[r²SCAN+rVV10] InF₃(011̄2) surface (space group R3̄c, rhombohedral): surface energy σ = 0.91 J/m²
[r²SCAN+U+rVV10] NaSmCoWO₆(001) surface (space group P2₁, monoclinic): surface energy σ = 0.96 J/m²
[r²SCAN+rVV10] CuIn3Sb2Te2 (space group P-4m2), (114) surface: surface energy σ = 0.50 J/m²
[r2SCAN meta-GGA] Ag₃SbS₄(010) surface (space group Pmn2₁, orthorhombic): surface energy σ = 0.17 J/m²
[r²SCAN+rVV10] SrMg₆Al₂(113) surface (space group P4/mmm, tetragonal): surface energy σ = 0.87 J/m²
[r2SCAN meta-GGA] Zn₂SnS₄(110) surface (space group I4̄, tetragonal): surface energy σ = 0.74 J/m²
[r2SCAN meta-GGA] TiPt₂Cu(112) surface (space group I4/mmm, tetragonal): surface energy σ = 1.99 J/m²
[r²SCAN+rVV10] GaTi₃N₄(310) surface (space group Pm3̄m, cubic): surface energy σ = 1.64 J/m²
[r²SCAN+rVV10] Li₂PbGeS₄(001) surface (space group I4̄2m, tetragonal): surface energy σ = 0.60 J/m²
[r2SCAN meta-GGA] BaMg2N2 (space group P-3m1), (10-12) surface: surface energy σ = 0.67 J/m²
[r²SCAN+rVV10] InSn3Bi (space group P21/m), (10-1) surface: surface energy σ = 0.48 J/m²
[r2SCAN meta-GGA] LaAgAl2 (space group Cmcm), (131) surface: surface energy σ = 1.08 J/m²
[r2SCAN meta-GGA] Mg₈Ga₁₅AlSi₈As₃₂(211) surface (space group I4̄, tetragonal) (remark: may be polar): surface energy σ = 0.88 J/m²
[r2SCAN meta-GGA] ThPt₂Zn₄(310) surface (space group P4₂/mnm, tetragonal): surface energy σ = 1.36 J/m²
[r2SCAN meta-GGA] Ca3ZnO (space group Pm-3m), (100) surface: surface energy σ = 0.63 J/m²
[r2SCAN meta-GGA] Cu₁₁In₉(101) surface (space group P2/m, monoclinic): surface energy σ = 1.02 J/m²
[r2SCAN meta-GGA] Sr₅Ge₂N₆(112) surface (space group C2/c, monoclinic): surface energy σ = 0.91 J/m²
[r2SCAN meta-GGA] Hf₂V₃Co(123̄2) surface (space group R3̄m, rhombohedral), no spin: surface energy σ = 2.74 J/m²
[r2SCAN meta-GGA] SmCu₄Ag(311) surface (space group F4̄3m, cubic): surface energy σ = 1.44 J/m²
[r2SCAN meta-GGA] Zn₃₂O₁₅Se₁₆S(100) surface (space group I4̄, tetragonal): surface energy σ = 1.41 J/m²
[r2SCAN meta-GGA] chalcopyrite MgSiAs₂(116) surface: surface energy σ = 0.86 J/m²
[r²SCAN+U] Mg₂MoO₄(110) surface (space group Pbca, orthorhombic): surface energy σ = 1.43 J/m²
[r2SCAN meta-GGA] VFe (space group Pm-3m), (210) surface: surface energy σ = 2.71 J/m²
[r2SCAN meta-GGA] Hf₂In(101) surface (space group I4/mcm, tetragonal): surface energy σ = 1.54 J/m²
[r²SCAN+rVV10] Tl₂ErCl₅(011) surface (space group Pnma, orthorhombic): surface energy σ = 0.28 J/m²
[r²SCAN+rVV10] NdAg₃Te₃(112̄3) surface (space group R3̄, rhombohedral): surface energy σ = 0.39 J/m²
[r2SCAN meta-GGA] GdFeNi₄(001) surface (space group Cmmm, orthorhombic): surface energy σ = 2.19 J/m²
[r2SCAN meta-GGA] BiNi₂InO₆(21̄1̄3) surface (space group R3, rhombohedral): surface energy σ = 1.06 J/m²
[r2SCAN meta-GGA] LaBi₁₅O₂₄(101̄) surface (space group P1, triclinic): surface energy σ = 0.22 J/m²
[r2SCAN meta-GGA] Heusler Co₂FeSn(110) surface: surface energy σ = 1.72 J/m²
[r2SCAN meta-GGA] CaBe8Cd7Sn16P32 (space group P-4), (113) surface: surface energy σ = 0.85 J/m²
[r2SCAN meta-GGA] Sc₄Ir₃Zn(001) surface (space group I4/mmm, tetragonal): surface energy σ = 1.84 J/m²